1. clean Mo(110), surface Mo atom (bonded to 10 Mo, and to 2 C and Co of the adsorbate; 0.1 Å below the adsorbate-free surface's top heavy atom; one of 2 alike) beside intact adsorbed dicobalt hexacarbonyl tert-butylacetylene, adsorbed at an areal density of 0.65/nm²: r2SCAN on r2SCAN+rVV10 geometries (remark: partly dissociated, with a bond stretched by over 18%) Bader charge of Mo (ground state) 0.28 e, Bader charge of Mo (with the core hole, counting its charge) -0.19 e, range of the initial-state Mo 3d5/2 shifts over the like atoms (highest less lowest) 0.13 eV